Computed values

Formula & Space group & Case & measured & Functional & Remark & Result \\
\hline
PtGe$_{4}$ & P4/nbm & - & - & DFT (PBE) & - & density of states within about 0.2 eV of the Fermi level 0.389 states/eV per atom \\
PbSi$_{7}$ & R3m & (11$\bar{2}$0)-oriented surface, thickness t = 9.9 Å & - & r2SCAN+SOC & - & density of states within about 0.2 eV of the Fermi level 0.245 states/eV per atom \\
Ni$_{2}$B & I4/mcm & (101)-oriented surface, thickness t = 6.5 Å & - & DFT (PBE) & - & density of states within about 0.2 eV of the Fermi level 0.669 states/eV per atom \\
tetragonal WSi$_{2}$ & - & - & - & DFT-LDA & - & density of states within about 0.2 eV of the Fermi level 0.083 states/eV per atom \\
Ta$_{2}$Nb$_{2}$CN$_{3}$ & P3m1 & - & - & DFT (PBE) & - & density of states within about 0.2 eV of the Fermi level 0.345 states/eV per atom \\
NbMoS$_{4}$ & C2/m & 2D slab, 1 layer thick & - & DFT-LDA & - & density of states within about 0.2 eV of the Fermi level 0.502 states/eV per atom \\
Zn$_{2}$Al$_{3}$ & Immm & (001)-oriented surface, thickness t = 14.1 Å & - & optB88-vdW & - & density of states within about 0.2 eV of the Fermi level 0.343 states/eV per atom \\
6R-TaS$_{2}$ & - & 2D slab, 1 layer thick & - & optB88-vdW & - & density of states within about 0.2 eV of the Fermi level 0.492 states/eV per atom \\
VW$_{2}$Si$_{6}$ & C2/m & (010)-oriented surface, thickness t = 6.7 Å & - & r2SCAN+SOC & - & density of states within about 0.2 eV of the Fermi level 0.803 states/eV per atom \\
CoAl & R-3m & (11-20) surface, 9.4 Å film & - & DFT (PBEsol) & - & density of states within about 0.2 eV of the Fermi level 1.004 states/eV per atom; spin polarisation near the Fermi level -39.64 %; largest spin moment on one atom 1.054 μB \\
CoCu$_{3}$ & C2/c & (001)-oriented surface, thickness t = 7.0 Å & - & DFT (PBEsol) & - & density of states within about 0.2 eV of the Fermi level 0.885 states/eV per atom; spin polarisation near the Fermi level -62.65 %; largest spin moment on one atom 1.661 μB \\
Ti$_{2}$Te$_{2}$P & R$\bar{3}$m & 2D slab, 2 layers thick & - & LDA (VWN) & - & density of states within about 0.2 eV of the Fermi level 0.473 states/eV per atom \\
PtCu$_{5}$ & C2/m & (100)-oriented surface, thickness t = 5.2 Å & - & AM05 & - & density of states within about 0.2 eV of the Fermi level 0.393 states/eV per atom \\
MnP-type ZrTe & - & (100)-oriented surface, thickness t = 14.8 Å & - & optB88-vdW & - & density of states within about 0.2 eV of the Fermi level 0.757 states/eV per atom \\
MnP-type NiSi & - & (010)-oriented surface, thickness t = 10.2 Å & - & PW91 & - & density of states within about 0.2 eV of the Fermi level 0.360 states/eV per atom \\
Co$_{2}$NiSi$_{6}$ & Immm & (001)-oriented surface, thickness t = 22.5 Å & - & WC & - & density of states within about 0.2 eV of the Fermi level 0.310 states/eV per atom \\
hcp Al & P63/mmc & (10-10) surface, 14.8 Å film & - & DFT (PBEsol) & doubtful & density of states within about 0.2 eV of the Fermi level 0.457 states/eV per atom \\
YCl & R-3m & sheet, 2 layers & - & DFT (PBEsol) & - & density of states within about 0.2 eV of the Fermi level 1.777 states/eV per atom \\
SnSTe & P3m1 & 2D slab, 4 layers thick & - & r2SCAN+rVV10 & - & density of states within about 0.2 eV of the Fermi level 0.243 states/eV per atom \\
orthorhombic RhGe & - & (001)-oriented surface, thickness t = 12.9 Å & - & DFT (PBEsol) & - & density of states within about 0.2 eV of the Fermi level 0.433 states/eV per atom \\
CsCl-type VFe & - & - & ordered moment 0.9 μB (for Fe, ordered alloy, sublattice average, slight atomic disorder, neutron diffraction) & DFT (PBEsol) & - & density of states within about 0.2 eV of the Fermi level 1.335 states/eV per atom; mean Fermi velocity 2.818 10⁵ m/s; spin polarisation near the Fermi level 62.36 %; largest spin moment on one atom 0.924 μB \\
tetragonal LaC$_{2}$ & - & - & - & DFT-LDA & - & density of states within about 0.2 eV of the Fermi level 0.302 states/eV per atom; mean Fermi velocity 8.468 10⁵ m/s \\
CoNi$_{4}$Al$_{5}$ & P4/mmm & - & - & DFT (PBEsol) & - & density of states within about 0.2 eV of the Fermi level 0.473 states/eV per atom; shear modulus (Hill average) 76.65 GPa; Young's modulus (Hill average) 200.9 GPa; elastic constant C11 225.9 GPa; elastic constant C12 152.0 GPa; elastic constant C13 155.1 GPa \\
IrCoNiSi$_{6}$ & P3m1 & (11$\bar{2}$0)-oriented surface, thickness t = 7.7 Å & - & DFT (PBEsol) & - & density of states within about 0.2 eV of the Fermi level 0.354 states/eV per atom \\
FeCo$_{2}$Pt & Pmmm & (110)-oriented surface, thickness t = 8.4 Å & - & DFT (PBE) & - & density of states within about 0.2 eV of the Fermi level 0.949 states/eV per atom; spin polarisation near the Fermi level -62.70 %; largest spin moment on one atom 2.882 μB \\
Ge2Al2S5 & P-3m1 & - & - & DFT-LDA & doubtful & density of states within about 0.2 eV of the Fermi level 0.041 states/eV per atom \\
ordered Hf$_{0.25}$Ti$_{0.75}$N & C2/m & - & - & r2SCAN meta-GGA & - & density of states within about 0.2 eV of the Fermi level 0.405 states/eV per atom \\
TiMoSi2 & - & (100) film, about 8 Å thick (on the ordered crystal's own axes), with Zr for the outermost Ti & - & DFT (PBE) & - & density of states within about 0.2 eV of the Fermi level 0.630 states/eV per atom \\
corundum-type Ti$_{2}$O$_{3}$ & R$\bar{3}$c & - & - & WC & doubtful & density of states within about 0.2 eV of the Fermi level 0.415 states/eV per atom \\
ordered Ba$_{0.5}$Sr$_{0.5}$Si$_{2}$ & I$\bar{4}$m2 & - & - & PBE+D3(BJ) & - & density of states within about 0.2 eV of the Fermi level 0.294 states/eV per atom \\
TiVGeSi$_{3}$ & C2 & (100)-oriented surface, thickness t = 8.3 Å & - & DFT (PBE) & - & density of states within about 0.2 eV of the Fermi level 0.634 states/eV per atom \\
L12 AuCu$_{3}$ & - & (111)-oriented surface, thickness t = 10.9 Å & - & PBE+D3(BJ) & doubtful & density of states within about 0.2 eV of the Fermi level 0.411 states/eV per atom \\